Computed values

Within PBEsol, Sn at the Σ19 (116) symmetric tilt grain boundary about [1-10] in bcc Mo (areal solute density 1/0.61 nm⁻²) (remark: only its sign in r2SCAN was checked against measurements) is found to have a change in Griffith work of interfacial separation per solute atom (Rice-Wang, negative if embrittling), solute kept at the site where cleavage finds it of -1.08 eV. Within PBEsol, Nb at the coincidence interface of Mo(110) with bcc Ta(110) (one solute atom per 0.63 nm², matched at 9:8 surface cells, rotated by 19.5°, Ta strained by 1.1% and 1.1%) (remark: the same calculation in r2SCAN missed its lab check; an idealized interface, with no sites tried inside the Ta; an atom of the conductor has entered the other material) is found to have a Rice-Wang change in work of separation per solute atom, solute on the Mo fracture surface (negative if embrittling) of -0.23 eV. the Ti atom at the [1-210]-axis symmetric tilt grain boundary on the (10-12) plane of hcp Ru (areal solute density 1/0.69 nm⁻²) was studied in r2SCAN (remark: only its sign was checked against measurements), where its change in Griffith work of interfacial separation per solute atom (Rice-Wang, negative if embrittling), solute at the energetically preferred site on either fracture surface equals -0.17 eV and its ΔW_sep (solute at its lowest-energy fracture-surface site) equals -0.04 J m-2. Within PBEsol, Te segregated at the Σ9 (221)[1-10] symmetric tilt grain boundary in fcc Cu (areal solute density 1/0.77 nm⁻²) (remark: only its sign in r2SCAN was checked against measurements) is found to have a change in Griffith work of interfacial separation per solute atom (Rice-Wang, negative if embrittling), solute kept at the site where cleavage finds it of -2.36 eV. Ti at the Σ3 (112)[1-10] symmetric tilt grain boundary in fcc Rh (one solute atom per 0.71 nm²) was studied in r2SCAN (remark: only its sign was checked against measurements), where its change in Griffith work of interfacial separation per solute atom (Rice-Wang, negative if embrittling), solute at the energetically preferred site on either fracture surface equals -0.36 eV and its ΔW_sep (solute at its lowest-energy fracture-surface site) equals -0.08 J m-2. Cl substituting for Mo at the coincidence interface of tetragonal MoSi2(110) with β-Si3N4(0001) (area per solute 0.53 nm², supercell with 3:1 surface cells, rotation angle 29.9°, in-plane strains in Si3N4 of 3.1% and 2.8%) was studied in r2SCAN (remark: this method missed its lab check; an idealized interface, with no sites tried inside the Si3N4; the fracture surfaces are metastable), where its effect of solute on work of separation, per solute atom, Rice-Wang (positive = cohesion-enhancing, negative = embrittling), MoSi2-side fracture surface carrying the solute equals -0.96 eV and its change in work of separation per unit area, solute on the MoSi2 fracture surface equals -0.29 J m-2. Ti replacing Al at the (211) twin in θ CuAl2 (areal solute density 1/0.74 nm⁻²) was studied in r2SCAN (remark: not checked against measurements), where its change in Griffith work of interfacial separation per solute atom (Rice-Wang, negative if embrittling), solute kept at the site where cleavage finds it equals 1.24 eV, its change in the Griffith work of interfacial separation due to the solute (solute left at the site where cleavage finds it) equals 0.27 J m-2 and its E(solute at its as-cleaved free-surface site) − E(solute substituted in bulk CuAl2) equals 0.67 eV. Within PBEsol, substitutional Cu on Co sites at the Σ11 (113)[1-10] symmetric tilt grain boundary of fluorite-type CoSi2 (areal solute density 1/0.94 nm⁻²) (remark: not checked against measurements; the fracture surfaces are metastable) is found to have a change in Griffith work of interfacial separation per solute atom (Rice-Wang, negative if embrittling), solute at the energetically preferred site on either fracture surface of -0.99 eV. Within PBEsol, O at the Cu(111)/Ti(0001) coincidence interface (0.66 nm² of interface per solute atom, supercell with 4:3 surface cells, rotation angle 30°, in-plane strains in Ti of -0.6% and -0.6%) (remark: the same calculation in r2SCAN missed its lab check; an idealized interface, with no sites tried inside the Ti; the conductor would break within itself first) is found to have a Rice-Wang change in work of separation per solute atom, solute on the Ti fracture surface (negative if embrittling) of -1.57 eV. Within RPBE, Ti replacing Si at the (114)[1-10] STGB in C11b WSi2 (areal solute density 1/0.82 nm⁻²) (remark: not checked against measurements) is found to have a change in Griffith work of interfacial separation per solute atom (Rice-Wang, negative if embrittling), solute at the energetically preferred site on either fracture surface of -0.22 eV. Within r2SCAN, As substituting for Si at the coincidence interface of C54 TiSi2(001) with Ru(0001) (0.79 nm²/solute atom, surface cells 1:3, twist θ = 29.9°, ε(Ru) = 2% and 1.4%, a < b < c) (remark: this method missed its lab check; an idealized interface, with no sites tried inside the Ru; the conductor would break within itself first) is found to have an effect of solute on work of separation, per solute atom, Rice-Wang (positive = cohesion-enhancing, negative = embrittling), TiSi2-side fracture surface carrying the solute of -0.66 eV and a change in work of separation per unit area, solute on the TiSi2 fracture surface of -0.13 J m-2. Within r2SCAN, S replacing Si at the (114)[1-10] STGB in C11b MoSi2 (areal solute density 1/0.81 nm⁻²) (remark: not checked against measurements; the host has moments that may be an artifact; the fracture surfaces are metastable) is found to have a change in Griffith work of interfacial separation per solute atom (Rice-Wang, negative if embrittling), solute at the energetically preferred site on either fracture surface of -1.99 eV, a ΔW_sep (solute at its lowest-energy fracture-surface site) of -0.39 J m-2 and a surface binding energy of the solute with respect to a substitutional site in bulk MoSi2, most stable site on either fracture surface, negative for binding of -3.32 eV.